DFT results

PET-OMat-S (machine-learned potential) gives IrRhZnGe [F-43m] a bulk modulus of 192 GPa. PBEsol gives the (100) face of Ru₃Rh₄ [#12] (slab thickness = 13.4 Å) a density of states within about 0.2 eV of the Fermi level of 1.332 states/eV per atom. PET-MAD-S 1.6+D3(BJ) (machine-learned potential) predicts that a sheet of MoSeTe [P-3m1] (2 layers) has a cleavage energy of 0.45 J/m². rev-vdW-DF2 gives SnGeSe₂ [#11] a theoretical smallest direct gap of 0.772 eV. PBEsol predicts that the (010) face of Zr₂NbN₃ [#71] (slab thickness = 4.5 Å) (remark: doubtful: it includes the strain energy of another functional's geometry) has a surface energy of 1.62 J/m². When K (Im-3m) is measured, the density is 862 kg/m³ (cubic, 298 K). PBEsol gives body-centered cubic K a density of 0.917 g/cm³. PBE+D3(BJ) predicts that the (010) face of AgCuS₂ [#14] (slab thickness = 9.5 Å) (remark: doubtful: it includes the strain energy of another functional's geometry) has a surface energy of 1.05 J/m². LDA gives the (001) face of FeB-type TiSi [#62] (slab thickness = 7.4 Å) (remark: doubtful: it includes the strain energy of another functional's geometry) a surface energy of 2.83 J/m². PBE+D3 predicts that a sheet of Sn2SSe3 [Pm] (3 layers) has a theoretical smallest direct gap of 0.777 eV. PBEsol+D3 gives In₂Te₂S [#8] (remark: doubtful: it includes the strain energy of another functional's geometry) an energy of mixing from In2Te3 and In2S3 in the Imm2 structure of 25.05 meV/atom. PET-OMat-S (machine-learned potential) predicts that neutral antisite aluminum on the indium sublattice (site 1 of 3) in In₃Al₂P₃As₂ [#8] (30 atoms per supercell, pure elements as reference) has a defect formation energy of -0.70 eV. PBE+D3 gives the (001) surface of orthorhombic LaGaO3 [Pnma] (8.3 Å film) an ionization potential of 6.01 eV.